First-principles data

oxygen vacancy near the a-La₂O₃/a-SiO₂ interface, a-La₂O₃ side of interface 1, d = 1.8 Å by HISS (remark: one site in one model; shallow levels aren't counted; the defect moves or rebonds away from this site; a lower structure may be missing) → stable charge with the Fermi level at the VBM of amorphous La2O3 2 e, stable charge with the Fermi level at the CBM of amorphous La2O3 0.00 e
α-cristobalite SiO₂(101) with a single-silanol density of 4.9 nm⁻², band of the skeletal bend at C bonded to O and Ru (mixed with the skeletal bend at Ru bonded to seven C and O; antisymmetric Ru-C stretch of C bonded to O and Ru; the 2nd highest in wavenumber of 3 such; one mode per cell) at the reacting site after the step O-H* + RuCpEt(CO)2 → O-Ru(C5H5)(CO)2* + C2H6, supercell cross-section 1.6 nm² by rev-vdW-DF2 (remark: not checked against measurements; the product may have lower forms) → infrared intensity (per cell, field normal to the surface) 0.4 km/mol
AlRh (Pm3̄m, cubic), Bi substitutional on Rh (Bi_Rh) by PBEsol on r²SCAN geometries (remark: not checked against measurements; may not be converged with the cell's size) → solution energy (against bulk Bi and bulk Rh) 6.24 eV
IrSi (Pnma, orthorhombic), interstitial Cl (Clᵢ) diffusion, highest saddle point for 1D diffusion parallel to [010], Cl adjacent to 3 Si and 2 Ir, host Si moved off lattice positions by DFT (r2SCAN) → shortest Cl-Si distance 2.11 Å, shortest Cl-Ir distance 2.31 Å, distance of Cl from the nearest ideal Si site (a vacated one) 1.27 Å, length of Cl's hop 0.93 Å
bare Ir(111) surface, band of the antisymmetric Ru-C stretch of CH bonded to two C and Ru (the lower in wavenumber of 2 such; one mode per cell) at the reacting site after the step Ru(EtCp)2 → C14H17Ru* + H* (Ru(EtCp)2 dissociates at a C-H bond of an ethyl's CH3), supercell cross-section 1.0 nm² by DFT (PBEsol) (remark: the product may have lower forms) → mean length of the stretching bonds 2.164 Å
aqueous Ta-O scission with H₂O₂ as the etching species (no O-O cleavage, TaO(OH)₂-OTaO(OH)₂ cluster for Ta₂O₅), 3 additional explicit water molecules, 1 M etchant, pathway in which the metal first binds the incoming group by ωB97M-V/SMD//B3LYP-D4 (remark: this method missed its lab check; the change with temperature is unreliable; the metal has fewer neighbors than in many solids, so may react far more easily than its film; the metal may hold too few waters; ωB97M-V's barriers on metals are below measured ones; forms with a further bridge, which can be much lower, were left out) → Gibbs energy barrier at 80 °C (largest rise from the reactants or any minimum reached first, even off the path) 76.5 kJ/mol, log10 of the Eyring rate per bond in s⁻¹ (80 °C, 1 mol/L of etchant) 1.6
reaction Rh(hfac)(CO)2(g) + 5/2 H2(g) + 5 O2(g) → Rh(s) + 7 CO2(g) + 6 HF(g), hfac: hexafluoroacetylacetonate by CCSD(T) with measured sublimation enthalpies → reaction enthalpy at 298 K -25.99 eV
transition state of the gas-phase protolysis Ni(CH2CHCH2)Cp + CH3C(O)OH → Ni(CH2CHCH2)(CH3C(O)O) + CpH, S = 0 pathway by ωB97X-D3(BJ) → H-C distance (forming bond) 1.41 Å, H-C Mayer bond order (forming bond) 0.48
a-InGaZnO₄ obtained at a quenching rate of 270 K ps⁻¹, O atom (bonded to 2 In and 1 Zn; to 2 In and 2 Zn without the defect; 2.32 Å from the defect) at an O vacancy with one H 4.0 Å away (charge -1; as H on metal; the missing O was bonded to 2 In and 1 Ga; the metals nearest to the vacant site are Zn at 1.7 Å, In at 2.0 Å, In at 2.5 Å, Zn at 3.0 Å and Ga at 3.5 Å) by DFT (r2SCAN) (remark: such values missed their lab check; a learned potential made the glass; it may ionize in a larger cell; metals trap two of the electrons, and in HSE06 such forms are almost never as stable as charge +1) → quadrupole coupling C_Q of ¹⁷O 6.24 MHz, field-gradient asymmetry η 0.29
pristine Al(111), ordered monolayer of the thiol C11H25NS (R-SH → RS* + ½ H2, R = 11-aminoundecyl), 1-molecule cell, 4.84 molecules/nm² by rev-vdW-DF2 → number of gauche bonds in the tails 0 per cell, mean number of bonds to the surface 2 per molecule, mean bond length from the molecule's S to the surface's Al 2.45 Å
fluorinated bixbyite In₂O₃(111) with a bridging fluorine density of 3.4 × 10¹⁴ cm⁻², surface O atom (bonded to H and 3 In; 0.8 Å below the adsorbate-free surface's top heavy atom) beside reacted HCOOH (split into CHO2 (on In) and H (on O)), 0.56 nm⁻² coverage by r²SCAN ΔSCF on r²SCAN+rVV10 geometries (remark: its lab check passed, but had no case like this; other products may be lower) → core-level O 1s binding energy (from the vacuum level of the adsorbate-free surface, calibrated to one measured line) 537.99 eV, core-level O 1s binding-energy shift (relative to the substrate's own line) 2.60 eV, initial-state part of the O 1s shift (relative to the substrate's own line) 1.56 eV, final-state (screening) part of the O 1s shift (relative to the substrate's own line) 1.04 eV
gas-phase ion-pair formation e⁻ + BBr3(PMe3) → BBr2(PMe3)⁺ + Br⁻ + e⁻ by CCSD(T)//ωB97X-D3(BJ) (remark: not checked against measurements) → thermochemical threshold energy at 0 K 6.13 eV
amorphous gallium zinc oxide with an atomic Ga:Zn ratio of 2:1, O atom (bonded to 1 Ga and 2 Zn; 2.37 Å from the defect) at an O vacancy holding one H (charge +1; as H on metal; the missing O was bonded to 2 Ga and 2 Zn; nearest metals Ga at 1.7 Å, Ga at 2.2 Å, Zn at 2.5 Å, Zn at 2.5 Å and Zn at 2.9 Å) by DFT (r2SCAN) (remark: such values missed their lab check; a learned potential made the glass) → quadrupole coupling C_Q of ¹⁷O 5.34 MHz, field-gradient asymmetry η 0.17
TiN/o-Hf₀.₅Zr₀.₅O₂/TiN stack in short circuit ((001)-oriented Pca2_1 film, N-terminated (111) electrodes), thickness 8 cation planes, ordered alloy, rock-salt TiN strained to the film's in-plane lattice, abrupt single-domain, P relative to the cubic fluorite reference, top interface reduced by 1/2 O per outermost cation, P oriented toward the top interface by PBEsol on r²SCAN+rVV10 geometries (remark: not checked against measurements; an electrode reconstructed) → out-of-plane electric field in the film (negative if it opposes the polarization) 1.1 MV/cm
one Fe atom on free-standing monolayer h-BN with a six-atom hole (one ring) whose 6 rim atoms each carry one H by HSE06+rVV10 on r²SCAN+rVV10 geometries (remark: not checked against measurements; assumes that the spin changes freely) → barrier to pass through the sheet from where it lands 1.02 eV
In-P bond oxidation in an aqueous medium with H₂O₂ as the oxidizing agent (InP represented by an In(OH)₂(H₂O)-PH₂ cluster), 4 extra explicit H2O, [etchant] = 1 M, multistep oxidation pathway by ωB97M-V/SMD//B3LYP-D4 (remark: this method missed its lab check; B3LYP-D4 and ωB97M-V disagree, so the saddle may be misplaced; probably too high, as this functional overestimates saddles with a long O-O bond; the metal has fewer neighbors than in many solids, so may react far more easily than its film; the metal may hold too few waters; ωB97M-V's barriers on metals are below measured ones) → Gibbs energy barrier at 25 °C (largest rise from the reactants or any minimum reached first) 117.6 kJ/mol, log10 of the Eyring rate per bond in s⁻¹ (25 °C, 1 mol/L of etchant) -7.8
amorphous indium zinc oxide with an atomic In:Zn ratio of 5:1, O atom (bonded to 4 In; 3.09 Å from the defect) at an O vacancy (charge 0; the missing O was bonded to 1 In and 2 Zn; nearest metals Zn at 1.6 Å, Zn at 1.6 Å, In at 1.8 Å, In at 3.1 Å and In at 3.6 Å) by DFT (r2SCAN) (remark: such values missed their lab check; a learned potential made the glass) → quadrupole coupling C_Q of ¹⁷O 3.58 MHz, field-gradient asymmetry η 0.25
balanced reaction W(CH₃)₆(g) + 12 N₂O(g) ⟶ W(s) + 12 N₂(g) + 9 H₂(g) + 6 CO₂(g) by ωB97M(2) with measured sublimation enthalpies (remark: the same calculation in ωB97M-V missed its lab check) → reaction enthalpy at 298 K -36.89 eV
ZnO (P6₃mc, hexagonal), decohesion between adjacent (0001) planes, wurtzite, cleavage between layers spaced by 1.98 Å, complementary Zn- and O-terminated faces by r²SCAN+rVV10 on r²SCAN geometries (remark: not checked against measurements) → peak traction (in rigid separation, estimated at r2SCAN's peak opening) 30.5 GPa
Si-N bond breaking by OH⁻(aq) in SiCN modeled as a Si(OH)₃-N(CH₃)SiH₃ cluster, plus 3 explicit H2O, etchant conc. 1 M, proceeding associatively by ωB97M-V/C-PCM//B3LYP-D4 (remark: this method missed its lab check) → Gibbs energy of the product complex relative to the separated reactants (25 °C) -44.9 kJ/mol
monoclinic (P21/c) HfO2 with Sc on 6.25% of the cation sites and compensating vacancies on 1.56% of the O sites, clamped to the polar phase's (111) plane at -2% biaxial strain, in its own lowest orientation, one quasi-random Hf30Sc2O63 cell by r²SCAN+rVV10 (remark: not checked against measurements; the monoclinic phase is strongly distorted) → energy relative to the polar Pca21 film 8.1 meV per formula unit
amorphous In-Ga-Zn oxide (In:Ga:Zn = 1:3:2), O vacancy holding one H (charge 0; with one electron trapped on metals) by LAK on r²SCAN geometries (remark: not checked against measurements; a learned potential made the glass; such forms are almost never the stable ones; some sites may ionize in a larger cell; some sites have a separate and much higher structure than the next lower charge's) → standard deviation of the whole ESR pattern from In, Ga and H hyperfine splittings (mean over 23 sites) 174.6 mT, standard deviation of the whole ESR pattern from In, Ga and H hyperfine splittings (lowest of 23 sites) 24.6 mT, standard deviation of the whole ESR pattern from In, Ga and H hyperfine splittings (highest of 23 sites) 694.5 mT, scatter (1σ) of the standard deviation of the whole ESR pattern from In, Ga and H hyperfine splittings (over 23 sites) 164.9 mT
hydroxyl-terminated α-Al₂O₃(0001) at a bridging OH coverage of 15.3 nm⁻², C atom (bonded to 2 H, C and Al; one of 3 alike) of intact adsorbed Al(iBu)3, 0.73 nm⁻² coverage by r²SCAN+rVV10 → shortest bond length C-H 1.10 Å, longest bond length C-H 1.11 Å, bond length C-C 1.54 Å, bond length C-Al 2.02 Å, height above the adsorbate-free surface's top heavy atom 2.8 Å
monocation [Bi(NO₃)₂(H₂O)₄]⁺ in water solution, dodecahedral, singlet, ligand bound by 4 O; ligand, in any protonation state: nitrate by B3LYP-D4/C-PCM with 12 explicit outer waters (remark: a structure keeps a stray imaginary mode) → mean bond length from Bi to the ligand's O 2.635 Å, mean bond length from Bi to water 2.434 Å, number of hydrogen bonds donated to the outer waters 8, number of hydrogen bonds accepted from the outer waters 5
beta-Ga₂O₃ (C2/m, monoclinic), complex of a Be substitutional on Ga and an Al substitutional on Ga (Be_Ga–Al_Ga), charge 0, spin 1/2, on the Ga site with 4 O at a mean 1.84 Å and the Ga site with 6 O at a mean 2.00 Å, about C1 symmetry, nucleus: Ga with 6 O at 1.94 to 2.09 Å, 4.2 Å from the atom with the most spin by hybrid DFT (HSE06) (remark: the isotropic part lacks core polarization) → isotropic ⁶⁹Ga hyperfine coupling a -3.18 MHz, axial ⁶⁹Ga hyperfine coupling b (A∥ = a + 2b) 0.23 MHz
bare Pt(111), band of the symmetric Ru-O stretch of O bonded to Pt and Ru (one mode per cell) at the reacting site after the step RuO4 → RuO3* + O*, 1.1 nm² cell by rev-vdW-DF2 (remark: the product may have lower forms) → mean length of the stretching bonds 1.792 Å
Mo₃Si (Pm3̄n, cubic), Li substitutional on Mo (Li_Mo), chemical-potential range limited by precipitation of the pure elements or by vacancies forming spontaneously, without other compounds as competing phases by PBEsol on r²SCAN geometries (remark: not checked against measurements) → solution energy (Mo-rich, Li from bulk Li) 1.24 eV, solution energy (Si-rich, Li from bulk Li) 0.75 eV
amorphous indium gallium oxide with an atomic In:Ga ratio of 1:2, Ga atom (neighbours O at 1.82, 1.83, 1.84 and 1.97 Å; nearest metal Ga at 3.07 Å; 2.31 Å from the defect) at interstitial H (charge +1; as a hydroxyl; nearest metals Ga at 2.3 Å, In at 2.6 Å, In at 2.6 Å, Ga at 2.7 Å and Ga at 2.7 Å) by LAK ΔSCF on r²SCAN geometries (remark: not checked against measurements; a learned potential made the glass; without the cell's charged background, about 0.2 eV higher per unit of positive charge) → core-level Ga 2p binding-energy shift (relative to its element's mean in the defect-free film) 0.17 eV
otherwise clean Si₀.₅Ge₀.₅(001)(2×1) of an unrelaxed epilayer lattice-locked to silicon, −2.0% biaxial strain, reaction SiHCl* → SiCl* + H* (decomposition of an adsorbed fragment; the group's H moves to a surface Si atom that is two bonds from its site) bridging the two atoms of one dimer (Si and Si), periodic surface cell, 2.36 nm² by transition-state theory on HSE06-D3(BJ)//r²SCAN+rVV10 (remark: r2SCAN+rVV10 missed its lab check on barriers; one random arrangement of the alloy) → log10 of the rate constant of crossing the barrier in s⁻¹ (400 °C) 3.6, log10 of the rate constant of crossing the barrier in s⁻¹ (600 °C) 5.8, log10 of the rate constant of crossing the barrier in s⁻¹ (800 °C) 7.2, log10 of the rate constant of crossing the barrier in s⁻¹ (1000 °C) 8.2
an O vacancy near the interface of HfO2 on Si(001), 2.7 Å into the amorphous HfO2 from interface 1, the upper (001) face of Si against HfO2, total charge 0, reaction: the O vacancy + H2 → 2 H on its cations by HISS (remark: one path at one site in one model; the start was held apart, and is no minimum; the H2 is bound to the site; a doubtful saddle; no saddle lies above both ends; not checked against measurements) → forward barrier 0.00 eV
single Cu atom adsorbed on clean IrO₂(110), before reaction with the surface by RPBE (remark: the same calculation in r2SCAN+rVV10 missed its lab check; may include a change of the surface itself; the thin slab distorts) → binding energy against the free atom (positive if bound) 2.37 eV
antipolar o-ZrO₂ (Pbca) with uncompensated V_O on 3.12% of O sites, lattice-matched to the (001) plane of the polar phase at +2% biaxial strain, in its own lowest-energy orientation, Zr₃₂O₆₂ supercell by r²SCAN+rVV10 (remark: not checked against measurements) → shortest edge of the pseudocubic cell 4.944 Å, middle edge of the pseudocubic cell 5.164 Å, longest edge of the pseudocubic cell 5.374 Å